Al on Ga's site with added H near the interface of amorphous SiO2 on amorphous InGaZnO4 (model 2), 4.1 Å into the amorphous InGaZnO4 from interface 1
functional: r2SCAN
remark: one site in one model; not checked against measurements
binding energy (positive if bound) relative to a free H atom (Fermi level at the VBM of amorphous InGaZnO4): 4.55 eV
binding energy (positive if bound) relative to a free H atom (Fermi level at mid-gap of amorphous InGaZnO4): 3.80 eV
binding energy (positive if bound) relative to a free H atom (Fermi level at the CBM of amorphous InGaZnO4): 3.04 eV

a Si dangling bond (backed by three O) with added H near the interface of SiO2 on Si(001) (model 4), 3.3 Å into the amorphous SiO2 from interface 1
functional: HISS
remark: one site in one model; its depth differs with its charge; a lower structure may be missing; the same calculation in HSE06 missed its lab check
binding energy (positive if bound) relative to a free H atom (Fermi level at the VBM of Si): 3.35 eV
binding energy (positive if bound) relative to a free H atom (Fermi level at mid-gap of Si): 4.05 eV

near-interfacial V_O defect with one H atom added, a-Al2O3 on a-InGaZnO4, 0.2 Å from interface 1 on the amorphous InGaZnO4 side
functional: HSE06
remark: one site in one model; a lower structure may be missing; the passivant doesn't stay bonded at the defect; its depth differs with its charge; not checked against measurements
binding energy (positive if bound) relative to a free H atom (charge +2 before and after): 1.46 eV
binding energy (positive if bound) relative to a free H atom (Fermi level at the VBM of amorphous InGaZnO4): 5.39 eV
binding energy (positive if bound) relative to a free H atom (Fermi level at mid-gap of amorphous InGaZnO4): 4.08 eV

a Ga vacancy with added H near the interface of amorphous Al2O3 on amorphous InGa3Zn2O8, 2.2 Å into the amorphous InGa3Zn2O8 from interface 1
functional: HISS
remark: one site in one model; includes a wider rearrangement of the stack; the defect moves or rebonds away from this site; not checked against measurements
binding energy (positive if bound) relative to a free H atom (charge -1 before and after): 4.05 eV

Si vacancy with added H near the interface of SiO2 on the polar faces of 4H-SiC, Si-face (0001) 4H-SiC under study at interface 1 with SiO2, defect depth 3.2 Å in the 4H-SiC
functional: HSE06
remark: one site in one model; the defect moves or rebonds away from this site; the passivant doesn't stay bonded at the defect; not checked against measurements
binding energy (positive if bound) relative to a free H atom (Fermi level at the VBM of 4H-SiC): 2.73 eV

Sn on In's site with added H near the interface of amorphous Al2O3 on bixbyite In2O3(001), 0.9 Å into the bixbyite In2O3 from interface 1
functional: HISS
remark: one site in one model; the passivant doesn't stay bonded at the defect; its depth differs with its charge; not checked against measurements
binding energy (positive if bound) relative to a free H atom (charge +1 before and after): -0.50 eV

near-interfacial V_O defect with one H atom added, a-Al2O3 on a-In3GaZn2O8, 0.4 Å from interface 2 on the amorphous Al2O3 side
functional: HISS
remark: one site in one model; a nearby site is lower; a lower state of another sort isn't counted; includes a wider rearrangement of the stack; a lower structure may be missing; the passivant doesn't stay bonded at the defect; not checked against measurements
binding energy (positive if bound) relative to a free H atom (charge +2 before and after): 1.44 eV